With HSE03, we obtain for MgBeGeSiAs4 [I-4] (remark: without LO-TO splitting) a highest zone-center phonon of 481 cm⁻¹. Calculations on LuNa2GaS4 [I-4] (on the lattice of LuAg2GaS4) with r²SCAN (remark: without LO-TO splitting) yield a highest zone-center phonon of 381 cm⁻¹. With r²SCAN, we obtain for the Ti-Pt-Ni-Zn compound TiPtNiZn [No. 119] (remark: without LO-TO splitting) a highest zone-center phonon of 279 cm⁻¹. With PBEsol, we obtain for Mo2RhCo [Pmmm] (+3.6% uniaxial strain along [001], other dimensions held) (remark: without LO-TO splitting) a highest zone-center phonon of 203 cm⁻¹. With PBEsol, we obtain for half-Heusler CuMgBi (remark: without LO-TO splitting) a highest zone-center phonon of 195 cm⁻¹. Calculations on the Cr-Cu compound CrCu₅ [No. 65] (at the lattice parameters of CrRh₅) with PET-OMat-S (machine-learned potential) (remark: without LO-TO splitting) yield a highest zone-center phonon of 202 cm⁻¹. With PBEsol, we obtain for the Hf-V-W compound Hf₂VW [No. 225] (remark: without LO-TO splitting) a highest zone-center phonon of 191 cm⁻¹. Calculations on the Ag-Rh compound Ag₂Rh₅ [No. 139] (uniaxial strain ε = +2% along [001]) with PBEsol (remark: without LO-TO splitting) yield a highest zone-center phonon of 233 cm⁻¹. Calculations on Cu₂Te (cuprous telluride) [No. 194] with PBEsol (remark: without LO-TO splitting) yield a highest zone-center phonon of 221 cm⁻¹. Calculations on Sr₂AlNbO₆ (strontium aluminum niobate) [No. 87] with r²SCAN (remark: doubtful; without LO-TO splitting) yield a highest zone-center phonon of 849 cm⁻¹. With optB88-vdW, we obtain for SrTe (strontium telluride) [No. 194] (under 6 GPa) (remark: without LO-TO splitting) a highest zone-center phonon of 190 cm⁻¹. Calculations on BaSiF₆ (barium fluorosilicate) [No. 166] (uniaxial strain ε = +2% along [0001]) with LDA (remark: without LO-TO splitting) yield a highest zone-center phonon of 725 cm⁻¹.